According to HSE06 hybrid DFT, one N atom replacing one O atom in amorphous In-Ga-Zn oxide (In:Ga:Zn atomic ratio 3:2:1) (O site, first shell in the undefected cell: 2 Ga at 1.98, 2.11 Å + 2 In at 2.12, 2.19 Å) (remark: a learned potential made the glass; not checked against measurements, and a related check on crystals missed; a single hole may be bound too weakly; one site in one model) has an effective correlation energy U of 0.08 eV.

At the r2SCAN-D4/SMD//B3LYP-D4 level, the reaction of Si(SiH₃)₂(OH)-SiH₃ (a silicon cluster model) with H₃O⁺ in water that hydrolyzes the Si–Si bond (microsolvated by 3 additional H2O, c(etchant) = 1 mol/L, direct path without an adduct) (remark: this method missed its lab check; probably too high, as the hydronium must stay beside the bond) shows a ΔGRC relative to isolated reactants (T = 25 °C) of 24.8 kJ/mol, a ΔG‡ relative to separated reactants (Si-O forming, Si-Si breaking, 3 H transfers, 25 °C) of 158.2 kJ/mol and a ΔGPC relative to isolated reactants (T = 25 °C) of -38.5 kJ/mol.